DFT results

Hf5Al (Cmmm)
functional: SCAN
computed E_g: 0.00 eV

MnCo2Al (Fm-3m), +0.8% biaxial strain in the (001) plane
functional: HSE06
remark: doubtful
elastic strain energy: 0.270 meV atom⁻¹
mean in-plane normal stress in the tension-positive convention: 0.923 GPa